DFT results

formula & system & method & remark & minimum adsorbate–surface C–Si distance [Å] & longest C-C bond length in the adsorbate [Å] & longest intra-adsorbate C-N bond length [Å] \\
\hline
CH₂CHCHN(CH₂)CH₂ on NiSi₂(111) with Si termination and an O precoverage of 7.8 per nm² & periodic surface cell of 1.15 square nanometres & rev-vdW-DF2 & the surface itself rearranges; the layer rearranges into a lower form than its reference; an adsorbed state may be short-lived; the search may have missed a lower arrangement of the layer; may include a further rebuilding of the surface & 1.92 & 1.54 & 1.47 \\